DFT results

| Crystal | Space group | Case | Functional | Remark | Result |
|---|---|---|---|---|---|
| HfZrMoN3 (hafnium zirconium molybdenum nitride) | P63mc, hexagonal | O-on-N substitution (ON) (next to 3 Hf and 3 Mo), sublattice concentration 1/24 | DFT (PBEsol) | - | substitutional energy -1.20 eV |
| Au-Ag compound Au3Ag | Cmmm, orthorhombic | neutral Ag vacancy (VAg), Au-rich environment, 32 atoms per supercell | MACE-MPA-0 (machine-learned potential) | - | ΔEf 0.43 eV |
| SrPd2ZnAl | I-4m2 | - | DFT (r2SCAN) | - | atomic volume 20.0 Å^3/atom |
| Fe6GaGe | P-6m2 | - | DFT (PBEsol) | - | cell parameter a 5.076 Å; c-axis lattice parameter 4.125 Å |
| Sn2PtS5Se | Cm, monoclinic | two-dimensional structure, thickness of 2 layers | HSE06+D3(BJ) | - | calculated direct gap Eg,dir 2.227 eV |
| V3SiC(001) slab | Pnma, orthorhombic | slab thickness = 11.1 Å | DFT (PBEsol) | - | surface energy σ 2.99 J/m^2 |
| Zr2Ir6B | P4/mmm | - | HISS | - | density of states within about 0.4 eV of the Fermi energy 0.253 states/eV per atom |
| CaNiO3 (calcium nickel oxide) | I4/mcm, tetragonal | (100) slab, slab thickness = 10.1 Å | DFT (PBEsol) | doubtful: the cell isn't fully relaxed | magnetic moment 0.05 μ_B/atom |
| Ba2CdTeO6(110) slab | Fm-3m, cubic | slab thickness = 11.8 Å | DFT (r2SCAN) | - | conduction band minimum below the vacuum level 4.47 eV |
| ZrTi2SnSe8 | C2/m | - | r2SCAN+D3(BJ) | - | average interlayer spacing 6.079 Å |
| HgZn5Se3Te3 | Cm, monoclinic | Cl-on-Te substitution (ClTe) (site 2 of 3), sublattice concentration 1/9 | hybrid DFT (HSE06) | - | calculated widest band gap in the vicinity of the Fermi level 1.288 eV; calculated energy gap between occupied and unoccupied states 0.000 eV |
| Ba8CaSe3Te6 | P31m | - | DFT (r2SCAN) | - | electron effective mass m* 0.40 m0 |
| La2PdCu3Ge4 (lanthanum palladium copper germanide) | P-4m2, tetragonal | neutral Ge-on-Cu antisite defect (GeCu) (5-fold site), vs. pure elements, 30 atoms/cell | DFT (r2SCAN) | - | ΔEf 0.56 eV |
| BaNiSi (barium nickel silicide) | Cmce, orthorhombic | - | DFT (PBEsol) | without LO-TO splitting | highest optical phonon frequency at Γ 456 cm-1 |
| Mg2Rh6C (magnesium rhodium carbide) | Fm-3m, cubic | (111) slab, slab thickness = 18.1 Å | vdW-DF2 | - | density of states within about 0.2 eV of the Fermi energy 0.784 states/eV per atom |
| Mg2Ag4SnGeSe8 | C2, monoclinic | - | DFT (LDA) | doubtful: it includes the strain energy of another functional's geometry | energy relative to the composition-weighted average of MgAg2GeSe4 and MgAg2SnSe4 in their I-4 forms 2.107 meV atom⁻¹ |
| Al2Ga4AsP5 | P1 | - | DFT (PBEsol) | - | enthalpy of formation -0.43 eV per atom |
| Pd6InSb | I4/mmm | - | hybrid DFT (HSE06) | - | density of states within about 0.4 eV of the Fermi energy 0.337 states/eV per atom |
| Cu2Al2S3Se | C2, monoclinic | Pb-on-Al substitution (PbAl), sublattice concentration 1/8 | DFT (r2SCAN) | - | calculated widest band gap in the vicinity of the Fermi level 1.535 eV; calculated energy gap between occupied and unoccupied states 0.000 eV |
| Y-Pt-Cu compound Y2Pt3Cu | P63/mmc, hexagonal | La-on-Y substitution (LaY), sublattice concentration 1/12 | hybrid DFT (HSE06) | - | density of states within about 0.4 eV of the Fermi energy 0.319 states/eV per atom |
| YAlO2S | P4mm, tetragonal | Ca-on-Y substitution (CaY), with 25% calcium | r2SCAN+rVV10 | - | calculated widest band gap in the vicinity of the Fermi level 4.104 eV; calculated energy gap between occupied and unoccupied states 0.000 eV |
| Ti3Pt | Pm-3n | Co substituting for Pt, 1 in 8 | DFT (r2SCAN) | - | cell parameter a 5.008 Å; average distance from the dopant site to its 12 nearest neighbors 2.760 Å; ΔV_atom/V_atom -0.846 % |
| SnGe13 (tin germanide) | P1, triclinic | neutral Ge vacancy (VGe) (site 2 of 13), simulation box of 28 atoms | optB88-vdW | - | density of states within about 0.4 eV of the Fermi energy 0.198 states/eV per atom |
| Fe9O10 (iron oxide) | P-1, triclinic | neutral interstitial Fe (Fe_i), simulation box of 38 atoms | DFT (r2SCAN) | not the ground state | density of states within about 0.4 eV of the Fermi energy 0.350 states/eV per atom; DOS spin polarization near EF -99.96 %; net spin magnetisation per cell 78 μB; max. atomic spin moment ms 3.664 μB |